Calculated properties

We ran DFT-r2SCAN on Rb2CuP3S9 [Cc, #9] and found that its ΔEf is -0.65 eV/atom.